DFT results

compound & symmetry & method & net spin moment [Bohr magnetons per atom] \\
\hline
AuAlWO6 & P21/c & r²SCAN & 0.00 \\